Simulation summary

crystal & symmetry & case & functional & remark & E$_{vac}$ − E$_F$ [eV] \\
\hline
PdZn3 & Pm-3m & (111) surface, 4.4 Å film & r²SCAN & - & 4.48 \\
Fe$_2$NiTe$_2$ & - & Co atom occupying a Fe lattice site (Co$_{Fe}$) in a sheet, site fraction 1/8 & r²SCAN & doubtful & 4.36 \\
Zr$_3$S$_5$Te & - & Br atom occupying a S lattice site (Br$_{S}$) (site 1 of 2) in a sheet, site fraction 1/20 & r²SCAN+D3(BJ) & doubtful & 4.97 \\
tetragonal AgSnBi & I4mm, tetragonal & (100) surface plane, 6.7 Å thin film & OFR2 & - & 4.04 \\